Simulation summary

* Al$_{8}$RuOs$_{2}$Fe (Pm, #6): rMGGAC magnetic moment per atom 0.13 μB/atom
* MnSrSb$_{2}$ (P4/nmm, #129): HSEsol (remark: not the ground state) magnetic moment per atom 1.19 μB/atom
* InCu$_{2}$Gd, slab model of the (110) surface, ca. 9 Å thick: DFT-HSE06 magnetic moment per atom 1.87 μB/atom
* NiCo$_{2}$Ir$_{12}$ (I4/m, #87): DFT-PBEsol magnetic moment per atom 0.22 μB/atom
* Zn$_{2}$Fe(001) surface (Cmcm, #63), film 12.6 angstroms in thickness: DFT-r2SCAN magnetic moment per atom 0.85 μB/atom
* ZnPdRhFe(110) surface (F$\bar{4}$3m, #216), film 4.2 angstroms in thickness: DFT-PBEsol magnetic moment per atom 1.02 μB/atom
* MnY2AsO8 (100) surface (I-4m2), film 10.6 angstroms in thickness: DFT (LDA) magnetic moment per atom 0.17 μB/atom
* Ca-Sc-Ta-Ir compound CaScTaIr2, slab cut parallel to the (100) plane, thickness of about 9 Å, with substitution of the outermost Ir by Cu: DFT-PBEsol magnetic moment per atom 0.09 μB/atom
* NiPt$_{4}$Fe$_{4}$ (I4/mmm, #139): DFT-HSE06 magnetic moment per atom 1.76 μB/atom
* Ni$_{5}$Fe$_{3}$(11$\bar{2}$0) surface (R3m, #160), film 4.9 angstroms in thickness: N12 magnetic moment per atom 1.35 μB/atom
* VHf$_{3}$Te$_{8}$ (R$\bar{3}$m, #166), 2D sheet, thickness of 2 layers: rev-vdW-DF2 (remark: doubtful) magnetic moment per atom 0.13 μB/atom
* IrCrTiHf (I4/mmm, #139): PBEsol+SOC magnetic moment per atom 0.19 μB/atom
* MnPd2Ga (I4/mmm), (100) surface, 4.0 Å film: DFT-HSE06 magnetic moment per atom 1.19 μB/atom
* In$_{6}$TiSc$_{5}$(001) surface (Immm, #71), film 6.6 angstroms in thickness: SOGGA magnetic moment per atom 0.18 μB/atom
* GaCu$_{4}$Gd (F$\bar{4}$3m, #216): DFT-PBEsol magnetic moment per atom 1.17 μB/atom
* tetragonal CrB(100) surface (I4$_{1}$/amd, #141), film 5.8 angstroms in thickness: DFT-r2SCAN (remark: doubtful) magnetic moment per atom 0.48 μB/atom
* alpha-TiCl$_{3}$, 2D sheet, thickness of 2 layers: rev-vdW-DF2 magnetic moment per atom 0.25 μB/atom
* Ti3Au4 (I4/mmm): DFT-r2SCAN magnetic moment per atom 0.09 μB/atom
* VSnSe4 (P2/m): DFT (LDA) magnetic moment per atom 0.13 μB/atom
* Ni$_{3}$CoFe (Cmcm, #63): WC magnetic moment per atom 1.23 μB/atom
* NiCo$_{2}$PdGe$_{2}$(11$\bar{2}$0) surface (P3m1, #156), film 4.0 angstroms in thickness: DFT-HSE06 magnetic moment per atom 0.81 μB/atom
* SnLaO, slab model of the (100) surface, ~10 Å thick, indexed on the ordered crystal's axes, outermost La replaced by Gd: DFT-r2SCAN magnetic moment per atom 0.93 μB/atom
* PdTe, slab model of the (11$\bar{2}$0) surface, ca. 10 Å thick, outermost palladium exchanged for iron: DFT (LDA) magnetic moment per atom 0.35 μB/atom
* MnCaOS(100) surface (Cmc2$_{1}$, #36), film 5.6 angstroms in thickness: DFT-PBEsol (remark: not the ground state) magnetic moment per atom 1.25 μB/atom